compound  system  method  remark  initial-state part of the In 3d shift (relative to the mean line inside the amorphous In2O3 without the defect) [eV]  final-state (screening) part of the In 3d shift (relative to the mean line inside the amorphous In2O3 without the defect) [eV]
a-HfO2/a-In2O3 stack  In atom (bonded to 5 O at 2.11 to 2.34 Å; 2.8 Å from the defect's centre; 3.4 Å into the amorphous In2O3 from the interface) at an O vacancy with 2 N in place of 2 O beside it (charge +5; spin moment 1 μB; 0.7 Å into the amorphous In2O3 from the interface) in a stack  PBEsol ΔSCF on HSE06 geometries  atoms' shifts narrowly missed their lab check; one small model of the interface; includes a wider rearrangement of the stack; an unsure alignment; atoms move off their sites; the defect has rebonded away from its first site  0.85  -0.26